First-principles data

trigonal ordered GaP0.5As0.25Sb0.25 (space group No. 156), under uniaxial strain of -1% in the [1-100] direction by r2SCAN meta-GGA => energy relative to the unstrained cell 0.746 meV/atom, uniaxial stress, positive in tension -1.151 GPa
tetragonal ordered Ge0.125Si0.875 (space group No. 115), under uniaxial strain of -1.5% in the [001] direction by r2SCAN+rVV10 => energy relative to the unstrained cell 1.877 meV/atom, uniaxial stress, positive in tension -1.914 GPa
tetragonal BSi2As (space group No. 122), (001) in-plane biaxial strain of +1.5% by PET-MAD-S 1.6+D3(BJ) (machine-learned potential) => energy relative to the unstrained cell 4.159 meV/atom, mean in-plane stress, positive in tension 2.751 GPa
CuInTe2 (space group I-42d), +3.6% shear strain between [110] and [001] by DFT (PBEsol) => energy relative to the unstrained cell 3.306 meV/atom, shear stress 1.005 GPa
monoclinic ordered Mg0.25Cd0.5Hg0.25S (space group No. 6), +2.4% strain along the [001] axis, no transverse cell relaxation by DFT (PBEsol) => energy relative to the unstrained cell 3.520 meV/atom, uniaxial stress, positive in tension 1.923 GPa
rhombohedral SrAlInSnO6 (space group No. 146), (11-20) in-plane biaxial strain of +2% by PET-OMat-S (machine-learned potential) => energy relative to the unstrained cell 6.516 meV/atom, mean in-plane stress, positive in tension 3.425 GPa
cubic tin telluride, under uniaxial strain of +1% in the [110] direction by DFT (PBEsol) => energy relative to the unstrained cell 0.461 meV/atom, uniaxial stress, positive in tension 0.554 GPa
tetragonal VMnGa (space group No. 107), +1.5% strain along the [001] axis, no transverse cell relaxation by PET-OMat-S (machine-learned potential) => energy relative to the unstrained cell 1.650 meV/atom, uniaxial stress, positive in tension 2.782 GPa
orthorhombic CsAlSeS (space group No. 40), +1% strain along the [001] axis, no transverse cell relaxation by DFT (PBEsol) => energy relative to the unstrained cell 0.174 meV/atom, uniaxial stress, positive in tension 0.158 GPa
monoclinic CdIn2GeSbAs3 (space group No. 8), under uniaxial strain of -0.75% in the [010] direction by SevenNet-l3i5 (machine-learned potential) => energy relative to the unstrained cell 0.257 meV/atom, uniaxial stress, positive in tension -0.369 GPa
MgSiO3 post-perovskite (space group Cmcm), -1% uniaxial strain along [010] by r2SCAN+D4 => energy relative to the unstrained cell 1.064 meV/atom, uniaxial stress, positive in tension -4.234 GPa
tetragonal Cu2ZnZrSe4 (space group No. 121), +1.5% [001]/[100] shear strain by MACE-MPA-0 (machine-learned potential) => energy relative to the unstrained cell 0.143 meV/atom, shear stress 0.127 GPa
O3-NaCoO2 (space group R-3m), -1% biaxial strain in the (0001) plane by DFT (PBEsol) => energy relative to the unstrained cell 2.322 meV/atom
hexagonal dinickel germanide (space group No. 194), (11-20) in-plane biaxial strain of +0.5% by PET-OMat-S (machine-learned potential) => energy relative to the unstrained cell 0.393 meV/atom, mean in-plane stress, positive in tension 1.032 GPa
Pt3Ag2Cu (space group P-3m1), -1% uniaxial strain along [11-20] by EAM (force field) => energy relative to the unstrained cell 0.892 meV/atom, uniaxial stress, positive in tension -1.987 GPa
trigonal Ge5Si (space group No. 156), +1.6% strain along the [0001] axis, no transverse cell relaxation by r2SCAN meta-GGA => energy relative to the unstrained cell 2.674 meV/atom, uniaxial stress, positive in tension 2.626 GPa
trigonal ordered W0.75Mo0.25S1.25Se0.75 (space group No. 156), under uniaxial strain of +0.8% in the [11-20] direction by CHGNet 0.3.0+D3(BJ) (machine-learned potential) => energy relative to the unstrained cell 0.356 meV/atom, uniaxial stress, positive in tension 0.751 GPa
tetragonal AgZn2InSe4 (space group No. 121), (001) in-plane biaxial strain of -1.5% by r2SCAN meta-GGA => energy relative to the unstrained cell 2.087 meV/atom, mean in-plane stress, positive in tension -0.898 GPa
tetragonal KCuO (space group No. 139), +3% biaxial strain in (001), no Poisson relaxation by SevenNet-l3i5 (machine-learned potential) => energy relative to the unstrained cell 8.566 meV/atom, mean in-plane stress, positive in tension 2.052 GPa
rhombohedral ordered AlP0.5Sb0.5 (space group No. 160), -4.5% biaxial strain in (10-10), no Poisson relaxation by DFT (PBEsol) => energy relative to the unstrained cell 54.56 meV/atom, mean in-plane stress, positive in tension -8.434 GPa
monoclinic ordered Zn0.5Hg0.5Se (space group No. 8), under uniaxial strain of +2% in the [001] direction by SOGGA11 => energy relative to the unstrained cell 1.639 meV/atom, uniaxial stress, positive in tension 0.999 GPa
trigonal HfSn3S3Se5 (space group No. 156), +1.5% strain along the [11-20] axis, no transverse cell relaxation by rVV10 => energy relative to the unstrained cell 1.828 meV/atom, uniaxial stress, positive in tension 1.500 GPa
rock-salt zinc oxide, +1.8% [110]/[001] shear strain by MACE-MPA-0+D3(BJ) (machine-learned potential) => energy relative to the unstrained cell 0.903 meV/atom, shear stress 1.613 GPa
3R-tungsten disulfide (space group No. 160), +6.75% [11-20]/[0001] shear strain by r2SCAN+D3(BJ) => energy relative to the unstrained cell 4.083 meV/atom, shear stress 1.045 GPa
monoclinic CuNbO3 (space group No. 12), (001) in-plane biaxial strain of +1.6% by PET-OMAD-S+D3(BJ) (machine-learned potential) => energy relative to the unstrained cell 2.277 meV/atom, mean in-plane stress, positive in tension 1.618 GPa
tetragonal ordered Rb0.25K0.75NaS (space group No. 107), +3.6% [100]/[001] shear strain by r2SCAN meta-GGA => energy relative to the unstrained cell 1.287 meV/atom, shear stress 0.436 GPa
trigonal ordered Si0.5Sn0.5 (space group No. 156), (10-10) in-plane biaxial strain of +2.4% by SevenNet-0 (machine-learned potential) => energy relative to the unstrained cell 5.330 meV/atom, mean in-plane stress, positive in tension 1.362 GPa
CrVO4-type indium vanadate, under uniaxial strain of -1.6% in the [100] direction by DFT-LDA => energy relative to the unstrained cell 1.530 meV/atom, uniaxial stress, positive in tension -2.286 GPa
tetragonal SrPdAuSi2 (space group No. 119), under uniaxial strain of -1.2% in the [110] direction by HSE06 hybrid DFT (remark: doubtful: the k-mesh, or the interpolation on it, may be too coarse) => energy relative to the unstrained cell 0.736 meV/atom, uniaxial stress, positive in tension -0.944 GPa
rhombohedral Ga2AlBP4 (space group No. 160), (11-20) in-plane biaxial strain of -1.5% by r2SCAN meta-GGA => energy relative to the unstrained cell 5.738 meV/atom, mean in-plane stress, positive in tension -3.422 GPa
trigonal Ni2In3 (space group No. 164), (11-20) in-plane biaxial strain of -1% by PET-OMAD-S (machine-learned potential) => energy relative to the unstrained cell 2.024 meV/atom, mean in-plane stress, positive in tension -1.919 GPa
orthorhombic Sn3Si6C (space group No. 44), (001) in-plane biaxial strain of +1% by PET-OMat-S (machine-learned potential) => energy relative to the unstrained cell 1.630 meV/atom, mean in-plane stress, positive in tension 1.191 GPa